Simulation summary

| Formula | Symmetry | Case | Theory | Remark | Result |
|---|---|---|---|---|---|
| CaZnGa | P63/mmc | - | LDA | - | mean atomic volume 19.4 Å³/atom |
| tetragonal MgBePb2As4 | I-4 | - | HSE12s | - | mean atomic volume 25.9 Å³/atom |
| rhombohedral BaCaS2 | R-3m | +0.8% biaxial strain in the (0001) plane | PBEsol | - | strain energy per atom 0.830 meV per atom; mean in-plane stress σ∥ (positive = tensile) 0.677 GPa |
| rhombohedral ZnSi | R-3m | - | HSE06 | doubtful: it relaxed to a cell whose proportions differ from the given one's by over 8% | lowest zone-center optical phonon frequency (negative if imaginary) 34.97 cm-1 |